Computed values

Cs3Ag3Bi2 (R-3m, #166)
functional: r2SCAN+rVV10
calculated direct band gap: 1.60 eV
calculated band gap with SOC: 1.12 eV

Sn2P2S6 (Pc, #7)
functional: GW (G0W0 from r2SCAN)
calculated direct band gap: 3.35 eV
Z_VBM: 0.77
Z_CBM: 0.79
calculated band gap with SOC: 3.22 eV
calculated minimum direct band gap with spin-orbit coupling: 3.32 eV